Computed values

r²SCAN+rVV10 predicts that NaCl-type AlN with Dy substituting 4.17% of the cations (fully relaxed Al₄₆Dy₂N₄₈ supercell, one special quasi-random structure) has a mean Bader charge of Al of 2.54 e, a mean Bader charge of Dy of 1.88 e and a mean Bader charge of N of -2.51 e.
ωB97M-V//ωB97X-D3(BJ) gives the gas-phase reaction Hf(CH3)2Cp2 + cyclo[OSiH2OSiH2OSiH2] → Hf(OSiH2OSiH2OSiH2CH3)(CH3)Cp2 (second reactant: a molecular model of a siloxane ring of three Si; surface modeled: silica) (remark: not checked against measurements) a reaction enthalpy at 298 K of -109.2 kJ/mol, a Gibbs energy of reaction at 100 °C and 1 bar of -46.5 kJ/mol, a Gibbs energy of reaction at 200 °C and 1 bar of -28.0 kJ/mol, a Gibbs energy of reaction at 300 °C and 1 bar of -9.5 kJ/mol and a Gibbs energy of reaction at 400 °C and 1 bar of 9.2 kJ/mol.
r²SCAN + Kubo-Greenwood on PBEsol geometries predicts that randomly distributed Mo vacancies in Mo₃Si in Pm3̄n (concentration 8% on the molybdenum sublattice, 6.2 per 100 sites overall, frozen ions, orientationally averaged) (remark: not checked against measurements) has a residual resistivity of 105 μΩ cm and a residual resistivity per defect concentration of 17 μΩ cm per % of sites.
HSE06 gives wurtzite ZnO alloyed with Na and Y at 8.33% and 8.33% of the cation sites, respectively (no applied stress, one SQS realization with cell contents Zn₄₀Na₄Y₄O₄₈, uniformly poled (one domain)) (remark: not checked against measurements) an elastic constant C11 of 181 GPa, an elastic constant C12 of 106 GPa, an elastic constant C13 of 93 GPa, an elastic constant C33 of 157 GPa and an elastic constant C44 of 38 GPa.
detailed balance with unit sticking on r²SCAN+rVV10//rev-vdW-DF2 gives CH3C(CH2)CH3 adsorbed on Mo/Si-terminated tetragonal MoSi2(110) (remark: the same calculation in rev-vdW-DF2 missed its lab check on binding energies) a log10 of the desorption rate constant in s⁻¹ (200 °C) of 4.9, a log10 of the desorption rate constant in s⁻¹ (300 °C) of 7.3 and a log10 of the desorption rate constant in s⁻¹ (400 °C) of 9.0.
ωB97M-V//ωB97X-D3(BJ) predicts that the gas-phase electron–LaCl₃(AsH₃) collision process yielding the LaCl₂(AsH₃)⁺ fragment ion, a neutral Cl atom and 2 free electrons (remark: not checked against measurements) has a thermochemical threshold energy at 0 K of 10.83 eV.
r²SCAN on r²SCAN+rVV10 geometries gives one H2 molecule in Si₂N₂O in the amorphous state (lowest-energy site in one cell, centered 2.73 Å from the nearest atom of the pristine glass, shortest contact H–O 2.57 Å) (remark: not checked against measurements; a learned potential made the glass) a solution energy (from the free gas, negative if bound) of 0.01 eV.
r²SCAN + Boltzmann transport gives the Si termination of MnP-type NiSi(001) with atomic Cl adsorbed at a coverage of one atom per cell (cleaved so that the top layer lies 0.59 Å above the next layer, (Ni), surface cell of 103 Å²) (remark: this method missed its lab check on pure metals; the bare face reconstructs in this cell) a diffuseness 1 - p of electron scattering (share of drift momentum lost, 0 if specular) of 0.453, an added resistivity times thickness per surface of a thick film (averaged over current directions) of 8.01 μΩ cm nm, an added resistivity times thickness per surface of a thick film (current along [010]) of 9.39 μΩ cm nm, an added resistivity times thickness per surface of a thick film (current along [100]) of 6.60 μΩ cm nm, a diffuse-scattering cross-section per defect of 2.8 Å² and a rise in resistivity times thickness over the clean surface's, scaled to one defect per nm² of 0.49 μΩ cm nm.
r²SCAN-D4//PBE0-D3(BJ) gives the gas-phase reaction ZrCp2(NMe2)2 → ZrCp2H(NMe2) + MeN=CH2 (remark: not checked against measurements) an activation enthalpy at 298 K (one step) of 195.1 kJ/mol.
harmonic transition-state theory on RPBE//rev-vdW-DF2 gives Al(CH₃)₂F* → Al(CH₃)F* + CH₃* on the Al-terminated γ-TiAl (110) surface a log10 of the forward rate constant in s⁻¹ (200 °C) of 12.1, a log10 of the forward rate constant in s⁻¹ (300 °C) of 12.2, a log10 of the forward rate constant in s⁻¹ (400 °C) of 12.3, a log10 of the backward rate constant in s⁻¹ (300 °C, per site at unit coverages) of 9.8 and a log10 of the reaction probability per collision from the gas (300 °C) of -0.6.
ωB97X-D3(BJ) gives the gas-phase abstraction TaI5 + H → TaI4 + HI an activation entropy at 298 K and 1 bar (from separated reactants, doublet path) of -74.2 J/(mol K) and a zero-point contribution to the activation enthalpy (from separated reactants, doublet path) of 2.1 kJ/mol.
r2SCAN gives an O atom (bonded to 2 In and 2 Zn; 3.41 Å from the defect) at an O vacancy (charge +2; the missing O was bonded to 1 In and 3 Zn; nearest metals Zn at 2.0 Å, Zn at 2.2 Å, Zn at 2.5 Å, In at 2.6 Å and Zn at 3.4 Å) in amorphous InZnO_x (In/Zn = 1/1) (remark: such values missed their lab check; a learned potential made the glass) a quadrupole coupling C_Q of ¹⁷O of 2.46 MHz and a field-gradient asymmetry η of 0.65.
r²SCAN+rVV10 predicts that the reaction [CO2]H* + RuO4 → [CO2]ORuO2(OH)* at a full inhibitor layer of HCOOH (bound by HCOOH + OH* → CHO2* + H2O; 1.4 per nm²) on model SiOCH: methylated a-SiO₂, 2.8 Si-CH₃ nm⁻², 1.4 OH nm⁻² (surface cell area 1.45 nm²) (remark: one patch of a glass that a learned potential made; the slab may have a lower form) has a reacting H-O distance at the transition state of 1.25 Å, a reacting C-O distance at the transition state of 2.11 Å and a reacting C-H distance at the transition state of 1.31 Å.
ωB97X-D3(BJ) gives the reactant complex of the gas-phase abstraction Cu(iPr-amd) + Cl → Cu(CH3CH(CH3)NC(CH3)NC(CH3)CH3) + HCl (doublet; iPr-amd: N,N'-diisopropylacetamidinate) a C-H distance (bond that the reaction breaks) of 1.11 Å, a C-H Mayer bond order (bond that the reaction breaks) of 0.90, a Cl-H distance (bond that the reaction forms) of 5.56 Å and a Cl-H Mayer bond order (bond that the reaction forms) of 0.00.
PBEsol on r²SCAN geometries gives interstitial Ga in amorphous SiBCN containing 8% H (q = 0, average of the lowest-energy sites of the cells) (remark: not checked against measurements; the glass is a bond-switching model; the guest binds to a flaw of the glass in some cells; the glass settled further in some cells) a solution energy (against bulk Ga) of 0.36 eV and a solution energy (against a free Ga atom) of -2.71 eV.
ωB97X-D3(BJ) gives gaseous (SiMe2O)3 (name: hexamethylcyclotrisiloxane) a C-H bond length of 1.101 Å, a Si-C bond length of 1.856 Å and a Si-O bond length of 1.645 Å.